[r2SCAN] copper (Fm-3m), interstitial O paired with Mo substituting for Cu, supercell of 108 sites, pair distance 1.90 Å, 3 shared host neighbours, O with 3 neighbouring Cu: change in relaxation volume upon pair formation = 1.9 Å^3, largest shift in position of any host atom = 0.41 Å, QTAIM atomic charge q(Mo) = 0.87 e, nearest Mo–Cu separation = 2.61 Å, displacement of Mo from the ideal lattice site = 0.10 Å, QTAIM atomic charge q(O) = -1.06 e